Calculated properties

## LaSSeTl (P-6m2), same cell size and shape as YTlSSe
r2SCAN meta-GGA results
remark: without LO-TO splitting
highest zone-center phonon frequency: 285 cm-1

## Cr2V3W7 (Immm), biaxial ε∥ = +3.6%, (100) plane
GGA-PBEsol results
remark: without LO-TO splitting
highest zone-center phonon frequency: 296 cm-1

## Ag2LiO6Pd3 (P2/m)
r2SCAN meta-GGA results
remark: without LO-TO splitting
highest zone-center phonon frequency: 597 cm-1

## CdNi4Yb (F-43m)
SevenNet-0 (machine-learned potential) results
remark: without LO-TO splitting
highest zone-center phonon frequency: 265 cm-1

## S5Se5SnTi4 (P3m1)
r²SCAN+rVV10 results
remark: without LO-TO splitting
highest zone-center phonon frequency: 366 cm-1

## copper silver sulfide (AgCuS) (P63/mmc)
vdW-DF2 results
remark: without LO-TO splitting
highest zone-center phonon frequency: 150 cm-1

## strontium metaborate (SrB2O4) (Cccm)
r2SCAN meta-GGA results
remark: without LO-TO splitting
highest zone-center phonon frequency: 1240 cm-1

## CN3NbW3 (Pmm2)
GGA-PBEsol results
remark: without LO-TO splitting
highest zone-center phonon frequency: 673 cm-1